First-principles data

ClI5Rb2Zr [I4mm], under an applied pressure of 2 GPa; PET-MAD-S 1.6 (machine-learned potential); average volume per atom 37.2 A^3/atom
AgNiAsCl [R3m], at 10 GPa; PBE+rVV10L; average volume per atom 16.1 A^3/atom
CoTi [Pm-3m], biaxially strained by -0.75% in the (001) plane; PBEsol (remark: without LO-TO splitting); highest-frequency Γ mode without LO–TO splitting 237 cm⁻¹
C3GeSn4 [P3m1], under an applied pressure of 4 GPa; LDA; electronic DOS in a window of about ±0.2 eV centered on the Fermi energy 0.233 states/eV per atom
ScBAs2 [P3m1]; MACE-MPA-0 (machine-learned potential) (remark: doubtful: it relaxed to a cell whose proportions differ from the given one's by over 8%; without LO-TO splitting); highest-frequency Γ mode without LO–TO splitting 439 cm⁻¹
ScIn2GaO6 [P-6m2]; MACE-MPA-0 (machine-learned potential); ΔHf -2.27 eV per atom
CdZnW2O8 [P2]; PBEsol; smallest first-neighbour distance of cadmium 2.197 Å; longest Cd–X distance (X = first-shell neighbor) 2.334 Å
beta-N4Si3, +1.6% (0001) biaxial strain, out-of-plane dimension fixed; PBEsol; static dielectric constant κ 8.3; vs lab value: unstrained N4Si3 (β, P63/m): static permittivity = 7.9 (ceramic, 298 K)